First-principles data

1. In3Al2P4As in #44: GGA-PBEsol (remark: without LO-TO splitting) highest zone-center phonon 416 cm⁻¹
2. Zr3Pt2PdAlIn2 in Amm2: r²SCAN density of states within about 0.4 eV of the Fermi level 0.366 states/eV per atom, shear modulus (Hill average) 67.73 GPa, Young's modulus (Hill average) 176.0 GPa, Poisson's ratio (Hill average) 0.299, longitudinal speed of sound in a polycrystal 4.860 km/s, transverse speed of sound in a polycrystal 2.600 km/s
3. ScZrIrAg in #216: r²SCAN lattice constant a 6.657 Å, density 9.824 g/cm³, mean distance to the nearest neighbour 2.882 Å, shortest distance between two atoms 2.882 Å
4. Hf2TiO6 in P42/mnm, (001) surface, 9.4 Å film: r²SCAN+D3(BJ) surface energy 2.22 J/m²
5. Ba2PdGa2, film with its surfaces parallel to the (001) planes, ca. 11 Å thick, in the ordered crystal's own setting, outermost Ga sites occupied by Cd: MVS (remark: doubtful: the run may have ended in a false, metastable or unconverged electronic or spin state) density of states within about 0.2 eV of the Fermi level 0.771 states/eV per atom
6. AsSeCl in #12, 2D slab, 1 monolayer: HSE06+BSE binding energy of the lowest direct exciton 0.753 eV, energy of the lowest bright exciton 1.429 eV
7. Cs2LiCrBr6 in #164, (11-20) slab, 11.2-Å-thick slab: BLYP (remark: doubtful: it includes the strain energy of another functional's geometry) surface energy 0.12 J/m²
8. RbSbF3Br in #2, (010) slab, 6.8-Å-thick slab: HSE surface energy 0.10 J/m²
9. Rb2LiDyBr6 in #123: SOGGA11 (remark: doubtful: it includes the strain energy of another functional's geometry) formation energy -1.48 eV per atom
10. α-cristobalite GeO2 in P41212, (100) surface, 7.5 Å film: PBEsol+D3(BJ) calculated smallest direct gap 2.933 eV; vs expt.: bulk GeO2 (rutile, P42/mnm): optical gap = 5.35 eV (direct-allowed transition)
11. Ca2CdO3 in #164: GGA-PBEsol median energy of the optical transitions 7.816 eV
12. ThBrCl in #11, 2D slab, 1 monolayer: TASK work function 4.58 eV
13. Rb2ThAg2Se4 in #12, Sb_Se (4-fold site), dopant: Sb, 25%: r²SCAN lattice constant a 16.31 Å, lattice constant b 4.220 Å, lattice constant c 8.466 Å, mean distance from the doped site to its 4 nearest neighbours 2.912 Å, change in volume per atom 4.538 %
14. Ba2CuGa3Ge4 in #115: PET-OMAD-S (machine-learned potential) formation energy -0.39 eV per atom
15. PtNiO2, film with its surfaces parallel to the (11-20) planes, ca. 7 Å thick, in the ordered crystal's own setting, outermost Ni sites occupied by Cr: PBEsol+DMFT largest lasting moment of a d shell in the paramagnet 2.852 μB, largest instantaneous moment of a d shell 3.029 μB
16. AuAg8, film with its surfaces parallel to the (110) planes, approximately 12 Å thick, {100} in cubic notation: HSE density of states within about 0.2 eV of the Fermi level 0.259 states/eV per atom
17. InSb2Se in #2: PET-OMat-S (machine-learned potential) volume 36.1 Å³ per atom
18. CuAl2-type Ta2Ni in #140: rev-vdW-DF2 density of states within about 0.4 eV of the Fermi level 0.918 states/eV per atom
19. BaPd2Au in #166, (10-10) slab, 5.3-Å-thick slab: HSE (remark: doubtful: it includes the strain energy of another functional's geometry) surface energy 0.88 J/m²
20. ordered Ba0.5Sr1.5Zn in #99, (110) slab, 5.5-Å-thick slab: GGA-PBEsol work function 2.62 eV
21. LiLuNiGe in #216, Vac_Li^0, 32-atom supercell, referenced to the pure elements: GGA-PBEsol (remark: doubtful) formation energy 0.10 eV
22. Mg2PtGaO6 in #146, Vac_O^0 (site 1 of 2), periodic cell with 40 atoms: r²SCAN mean outward shift of the defect site's first shell of neighbours 0.152 Å, largest shift of a host atom 0.272 Å
23. In3Ga2P2As3 in #8: r²SCAN volume 25.0 Å³ per atom
24. Ga2SSeTe in Cm, (010) surface, 3.9 Å film: GGA-PBEsol electron affinity 3.57 eV